compound	symmetry	system	theory	remark	result
Na$_2$SnCl$_4$	#65	-	r²SCAN	-	hole eff. mass (directional harmonic avg.) 1.825 m_e
CrNi$_6$Si	#123	-	GGA-PBEsol	-	density of states within about 0.2 eV of the Fermi energy 0.932 states/eV per atom; spin polarisation near the Fermi level 59.36 %; largest on-site spin moment 1.755 μ_B
CH$_4$N$_2$Se	#18	-	r²SCAN+D3(BJ)	-	average electron effective mass 1.23 m_e
SrNiF$_6$	#148	-	r²SCAN	doubtful	average electron effective mass 3.86 m_e
VTe (vanadium monotelluride)	#63	-	PBEsol+DMFT	-	maximum long-time d-shell magnetic moment in the paramagnetic phase 2.653 μ_B; max. instantaneous d moment 2.936 μ_B
CoPt$_4$	#166	parallel magnetic moments	GGA-PBEsol	-	computed bandgap 0.00 eV
KYIn$_2$Cl$_6$	#146	-	LDA	-	hole eff. mass (directional harmonic avg.) 4.074 m_e
GeS$_2$ (germanium disulfide)	#122	+1.5% uniaxial deformation along [001]	HSE06	-	computed minimum direct band gap 3.862 eV; total energy per atom referenced to zero strain 0.331 meV per atom; uniaxial stress σ (positive in tension) 0.298 GPa
ZnCu₂GeS₂Te₂	C2	-	SevenNet-l3i5+D3(BJ) (machine-learned potential)	-	bulk modulus B$_0$ 65 GPa
C$_4$H$_8$N$_2$O$_4$	#12	-	HSE06+D3	-	shortest center-to-vertex distance in the O coordination polyhedron 1.254 angstrom; longest center-to-vertex distance in the O coordination polyhedron 1.254 angstrom
CaInCl$_3$	#160	-	HSE06	-	bulk modulus B$_0$ 21 GPa
C$_6$H$_8$N$_2$O$_2$	#14	under biaxial strain of +1% in the (010) plane	HSE06+D3	-	longest center-to-vertex distance in the O coordination polyhedron 1.286 angstrom; strain perpendicular to the (010) plane -0.343 %